Computed values

formula	symmetry	theory	screening wave vector [Å⁻¹]
calcium chloride iodide	P213	a fit to the RPA's screening (on r2SCAN's bands)	1.22
RbI2Cl	R3m	a fit to the RPA's screening (on r2SCAN's bands)	1.16
Ag2CdTeI2	Imm2	a fit to the RPA's screening (on r2SCAN's bands)	1.15
AlTh2SiN5	Ima2	a fit to the RPA's screening (on r2SCAN's bands)	1.44
KSn2Se4	Cm	a fit to the RPA's screening (on r2SCAN's bands)	1.13
CdIn4I2Br4	P4/mnc	a fit to the RPA's screening (on r2SCAN's bands)	1.15
BiSb3O6	P1	a fit to the RPA's screening (on r2SCAN's bands)	1.26
CsAsS2O8	P1	a fit to the RPA's screening (on r2SCAN's bands)	1.33
Na5BrCl4	R-3m	a fit to the RPA's screening (on r2SCAN's bands)	1.23
Zn2H3(BF4)	Cm	a fit to the RPA's screening (on r2SCAN's bands)	1.29
BaHgS2	Pmc21	a fit to the RPA's screening (on r2SCAN's bands)	1.23
disulfur dibromide	Aea2	a fit to the RPA's screening (on r2SCAN's bands)	1.19